First-principles data

When the V_{O} defect in m-HfO2 (charge 0, on the O site with 4 Hf at 2.14 to 2.25 Å) is calculated with r²SCAN (remark: such values missed their lab check, which had only other elements; the frozen core may make Hf's shifts 10 to 20% too large), the initial-state Hf 4f core-level binding-energy shift relative to the perfect crystal (single atom 2.1 Å from the defect center, lower value of the 2 inequivalent sites at that distance) is -0.28 eV, the initial-state ΔEB(Hf 4f) w.r.t. perfect crystal (one atom at r = 2.1 Å from defect center, higher-valued of 2 site types at this r) is -0.11 eV, the initial-state Hf 4f core-level binding-energy shift relative to the perfect crystal (single atom 2.2 Å from the defect center, lower value of the 2 inequivalent sites at that distance) is -0.30 eV and the initial-state ΔEB(Hf 4f) w.r.t. perfect crystal (one atom at r = 2.2 Å from defect center, higher-valued of 2 site types at this r) is -0.11 eV.

We ran r²SCAN on the V_{O}-Mg_{Hf} complex in ordered Hf0.5Zr0.5O2 [Pc] (polar orthorhombic phase, Hf and Zr in alternate (001) planes, charge 0, on the O site with 2 Hf at 2.04 to 2.13 Å and 1 Zr at 2.17 Å) (remark: such values missed their lab check, which had only other elements; the frozen core may make Hf's shifts 10 to 20% too large) and found that its initial-state Hf 4f BE shift vs. pristine bulk (one atom, 3.2 Å from defect center) is -0.01 eV.